Computed values

the splitting of a free IrOBr₄ molecule into neutral IrBr₄ and O fragments was studied in ωB97M-V//ωB97X-D3(BJ) (remark: not checked against measurements; a ground state's spin is unsure), where its bond dissociation energy at 0 K equals 2.88 eV. Within r²SCAN-D4//ωB97X-D3(BJ), the gas-phase dissociation BH(NEt2) → BH + NEt2 (remark: not checked against measurements) is found to have a bond dissociation energy at 0 K of 4.88 eV. the gas-phase dissociation HfCl(OMe)2 → HfCl(OMe) + OCH3 was studied in CCSD(T)//ωB97X-D3(BJ) (remark: not checked against measurements; the spin-orbit correction may lower a closed shell slightly too much), where its bond dissociation energy at 0 K equals 5.00 eV. Within ωB97M-V//ωB97X-D3(BJ), the gas-phase dissociation GeHMe2Cl → GeMe2Cl + H (remark: not checked against measurements) is found to have a bond dissociation energy at 0 K of 3.51 eV. Within r²SCAN-D4//ωB97X-D3(BJ), the gas-phase dissociation InMe(SiMe3) → In(SiMe3) + CH3 (remark: not checked against measurements) is found to have a bond dissociation energy at 0 K of 1.43 eV. the gas-phase dissociation Ru(OAc)2 → Ru(OAc) + OAc was studied in B2GP-PLYP-D3(BJ)//ωB97X-D3(BJ) (remark: not checked against measurements), where its bond dissociation energy at 0 K equals 4.49 eV. the removal of CO from gaseous Mo(CO)(PH₃) to leave Mo(PH₃) was studied in r²SCAN-D4//ωB97X-D3(BJ) (remark: not checked against measurements; a ground state's spin is unsure; a species has a lower, rearranged form; the neutral has a lower form), where its bond dissociation energy at 0 K equals 1.59 eV. the gas-phase dissociation Hf(vinyl)Cl3 → HfCl3 + C2H3 was studied in PBE0-D3(BJ)//ωB97X-D3(BJ) (remark: not checked against measurements), where its bond dissociation energy at 0 K equals 3.65 eV. Within B2GP-PLYP-D3(BJ)//ωB97X-D3(BJ), the removal of OH from gaseous NbO(OH)₃ to leave NbO(OH)₂ (remark: not checked against measurements) is found to have a bond dissociation energy at 0 K of 5.13 eV. Within r²SCAN-D4//ωB97X-D3(BJ), the gas-phase dissociation SnF → Sn + F (remark: not checked against measurements; an atom's spin-orbit lowering may be too small) is found to have a bond dissociation energy at 0 K of 4.98 eV. the gas-phase dissociation GeMe2F → GeMe2 + F was studied in PBE0-D3(BJ)//ωB97X-D3(BJ) (remark: not checked against measurements; a structure keeps a stray imaginary mode), where its bond dissociation energy at 0 K equals 4.35 eV. Within r²SCAN-D4//ωB97X-D3(BJ), the removal of O₂CH from gaseous In(O₂CH)₃ to leave In(O₂CH)₂ (remark: not checked against measurements) is found to have a bond dissociation energy at 0 K of 3.84 eV.